DFT results

When hexagonal Cl3CsV (P63/mmc, #194) is calculated with r²SCAN, the density is 3.48 g/cm³, the energy above competing phases is -68 meV/atom and the cohesive energy is 3.88 eV/atom.
We ran GGA-PBE on monoclinic CrF5OV (P21, #4) and found that its density is 3.43 g/cm³, its energy above competing phases is 9 meV/atom and its cohesive energy is 4.98 eV/atom.
When triclinic CsFeGe2O6 (P1, #1) is calculated with r2SCAN+U, the density is 4.18 g/cm³ and the energy above competing phases is 33 meV/atom.
When Pu2C3-type C3La2 is calculated with r²SCAN, the density is 6.04 g/cm³, the energy above competing phases is 12 meV/atom, the cohesive energy is 6.44 eV/atom and the states at Fermi level is 0.46 per eV per atom. In experiments on C3La2 (I-43d), the density is 6.08 g/cm³.
We ran GGA-PBE on cubic LiPd2Si (Fm-3m, #225) and found that its density is 7.81 g/cm³, its energy above competing phases is -63 meV/atom, its cohesive energy is 4.09 eV/atom and its states at Fermi level is 0.42 per eV per atom.
When hexagonal BaHgO2 (P6322, #182) is calculated with r²SCAN, the density is 7.25 g/cm³, the energy above competing phases is 48 meV/atom and the cohesive energy is 3.78 eV/atom.
We ran r2SCAN+rVV10 on orthorhombic HO2Y (Pmn21, #31) and found that its density is 4.72 g/cm³, its energy above competing phases is 33 meV/atom and its cohesive energy is 5.98 eV/atom.
We ran GGA-PBE on Zr5Pt3Sn (P63/mcm) and found that its density is 10.47 g/cm³, its energy above competing phases is 188 meV/atom, its cohesive energy is 6.36 eV/atom and its states at Fermi level is 0.90 per eV per atom.
We ran r²SCAN on tetragonal La3Th4Y4 (I4/mmm, #139) and found that its density is 7.61 g/cm³ and its cohesive energy is 4.67 eV/atom.
We ran r²SCAN on orthorhombic ordered Cs0.5Na0.5H (Cmce, #64) and found that its density is 2.65 g/cm³, its energy above competing phases is 30 meV/atom and its cohesive energy is 1.85 eV/atom.
We ran r²SCAN on rhombohedral ordered Sr0.5Ca0.5F2 (R-3m, #166) and found that its density is 3.81 g/cm³, its energy above competing phases is 15 meV/atom and its cohesive energy is 5.46 eV/atom.
We ran r2SCAN+rVV10 on triclinic Cl6CsMn2 (P-1, #2) and found that its density is 3.18 g/cm³, its energy above competing phases is 37 meV/atom and its cohesive energy is 3.46 eV/atom.